Task: estimate the PBE+SOC result for zinc-blende gallium(III) arsenide (F-43m, cubic).
Answer: enthalpy of formation -0.36 eV/atom
As measured, it has a formation enthalpy of -74 kJ/mol, or -0.383 eV/atom (zincblende).

Task: estimate the SevenNet-0 (machine-learned potential) result for Au5Ag6In3 (P3m1, trigonal).
Answer: average volume per atom 19.4 A^3/atom